DFT results

Pb$_{3}$Sn$_{2}$GeTe$_{6}$ in C2/m
functional: r²SCAN+rVV10
enthalpy of formation: -0.3 eV per atom

intermetallic Ba$_{2}$Ag$_{2}$Au in C2/m
functional: r²SCAN
enthalpy of formation: -0.5 eV per atom

neodymium yttrium iodide (NdYI$_{6}$) in C2
functional: r²SCAN+rVV10
enthalpy of formation: -1.6 eV per atom

Zn2OsCl8 in P-1
functional: r²SCAN+rVV10
enthalpy of formation: -1.1 eV per atom